First-principles data

At the r²SCAN level, W2RuC (space group P63/mmc) shows an enthalpy of formation of 0.10 eV/atom.
At the r²SCAN level, BaGa2GeSiO8 (space group C2/c, no. 15) (no spin) shows a computed bandgap of 4.23 eV.
According to HSE06, Ba2Zn4Mn2As2Te5 (space group I-4m2, no. 119) has a computed bandgap of 1.40 eV.
At the r²SCAN level, SrCa2RuH8 (strontium calcium ruthenium hydride) (space group P-3m1, no. 164) shows a first-step weight loss due to H2 release of 0.73 %.
According to r2SCAN+rVV10, Ir2WTe6 (iridium tungsten telluride) (space group Cm, no. 8) has a crystallographic density Dx of 9.71 g/cm3, an energy relative to competing phases of 77 meV atom⁻¹, an energy of cohesion of 4.48 eV/atom and a total density of states (TDOS) at EF of 0.24 per eV per atom.
At the r²SCAN level, MoSi (molybdenum silicide) (space group P2_13, no. 198) shows a modulus of elasticity in shear of 126.3 GPa and a Young's modulus E of 319 GPa.
According to HSE06, SrCa2LaMnFeNb2O12 (space group Cc, no. 9) has a HSE06 mean altermagnetic band splitting of 0.148 eV.
According to r²SCAN, Mg3WN4 (magnesium tungsten nitride) (space group Pmn2_1, no. 31) has a bulk modulus B0 of 130 GPa.
According to r²SCAN, Y6Rh5Cu intermetallic (space group Cmmm, no. 65) has a crystallographic density Dx of 7.66 g/cm3, an energy relative to competing phases of 13 meV atom⁻¹, an energy of cohesion of 5.41 eV/atom and a total density of states (TDOS) at EF of 0.59 per eV per atom.
In the lab, Y2O3 (C2/m) shows a density of 5.41 g/cm³ (monoclinic, theoretical (X-ray) density). In the lab, Y2O3 (Ia-3) shows a band gap of 5.6 eV (approximate) and a band gap of 5.6 eV (approximate value). At the r2SCANh level, B-type Y2O3 shows a computed smallest direct gap of 5.65 eV, a computed SOC-corrected band gap of 5.44 eV, a crystallographic density Dx of 5.48 g/cm3 and an energy relative to competing phases of 35 meV atom⁻¹.
At the r²SCAN level, La5Ni2As (space group I4/mcm) shows a volume per atom of 26.5 Å³ per atom.
According to r²SCAN, CsSr4YAs4 (space group P21/c) has an enthalpy of formation of -1.23 eV/atom.
According to HSE06, BiPaPuO6 (bismuth protactinium plutonium oxide) (space group C2/m, no. 12) has a computed bandgap of 2.99 eV.
At the r²SCAN level, SrNiAg intermetallic (space group P2_1/m, no. 11) (remark: the magnetic order is undecided) shows a largest local moment of 0.76 μB, a magnetisation μ0M of 0.10 T, an abs((N_↑ − N_↓)/(N_↑ + N_↓)) at EF of 22 % and an energy change from FM to the most stable non-FM ordering of 0.0 meV per magnetic atom.
At the r2SCAN+U level, Y3FeO6 (yttrium iron oxide) (space group Cmc2_1, no. 36) shows a magnetic moment per atom of 0.50 μB/atom.
According to r2SCAN+U, KFe2(HSeO3)(SeO3)3 (space group P2, no. 3) has a magnetic moment per atom of 0.00 μB/atom.
At the the learned potential PET-MAD, at its own relaxed structure and not DFT's level, IrAsS5 (space group P2_1, no. 4) shows a volume V after geometry optimisation with a machine-learned force field of 21.94 Å³ per atom, a formation energy ΔEf with structures relaxed and evaluated by a machine-learned interatomic potential of -0.219 eV/atom and a formation energy with respect to competing phases, with relaxations and energies from the same ML interatomic potential of 80 meV atom⁻¹.
At the r²SCAN level, a (11-2)-oriented surface of Co2RuBe3 intermetallic (space group C2/m, no. 12) shows a workfunction of 4.77 eV.
According to r²SCAN, CaAg4O3 (calcium silver oxide) (space group P-1, no. 2) has an enthalpy of formation of -0.89 eV/atom.
At the PBEsol level, Co2NiAl2 (space group I4mm) (remark: the magnetic order is undecided) shows a largest local moment of 0.72 μB, a magnetisation μ0M of 0.19 T, an abs((N_↑ − N_↓)/(N_↑ + N_↓)) at EF of 65 % and an energy change from FM to the most stable non-FM ordering of 1 meV per magnetic atom.
According to r²SCAN, BeAlZrBO6 (space group P-1) has a volume per atom of 8.5 Å³ per atom.
According to HSE06, Au3AlO4 (gold aluminum oxide) (space group Cmmm, no. 65) has a computed bandgap of 0.91 eV.
At the r2SCAN+rVV10 level, PO2 (space group Pmn2_1, no. 31) shows a modulus of elasticity in shear of 25.6 GPa and a Young's modulus E of 65 GPa.
According to r2SCAN+rVV10, Zn3Sb2As4 (space group P21/c) has an enthalpy of formation of -0.15 eV/atom.